Formula & Symmetry & System & Method & Remark & Formation energy [eV] \\
\hline
GaBAs2 & P3m1 & neutral B-on-As antisite (site 2 of 6), 48-atom cell, from the pure elements & vdW-DF-cx & doubtful: it includes the strain energy of another functional's geometry & 2.24 \\
SrRh6SbAs3 & P-6m2 & neutral Rh vacancy (4-fold site), 33-atom cell, from the pure elements & DFT (PBEsol) & - & 0.69 \\
Hf2SiAsTe2 & - & neutral Hf-on-Te antisite in a sheet, 54-atom cell, from the pure elements & r2SCAN meta-GGA & - & 5.04 \\
rhombohedral BaMgAgGa & R3m, rhombohedral & neutral interstitial Xe ($\mathrm{Xe_{i}}$), vs. pure elements, 32 atoms/cell & DFT (PBEsol) & - & 2.61 \\
trigonal ordered Ta$_{1.75}$Nb$_{0.25}$N & P3m1, trigonal & neutral Nb vacancy ($\mathrm{V_{Nb}}$), vs. pure elements, 48 atoms/cell & HSE06 hybrid DFT & doubtful: it includes the strain energy of another functional's geometry & 2.93 \\
tetragonal In$_{2}$Al$_{2}$AsSb$_{3}$ & P$\bar{4}$m2, tetragonal & neutral antisite Sb on the In sublattice ($\mathrm{Sb_{In}}$), vs. pure elements, 32 atoms/cell & DFT-LDA & doubtful: it includes the strain energy of another functional's geometry & 1.44 \\
trigonal InMnGaF$_{6}$ & P312, trigonal & neutral F self-interstitial ($\mathrm{F_{i}}$), vs. pure elements, 27 atoms/cell & r2SCAN meta-GGA & - & -1.91 \\
rhombohedral VHf$_{2}$TaC$_{4}$ & R$\bar{3}$m, rhombohedral & neutral vanadium vacancy ($\mathrm{Vac_{V}}$), vs. pure elements, 32 atoms/cell & HSE06 hybrid DFT & doubtful: it includes the strain energy of another functional's geometry & 7.04 \\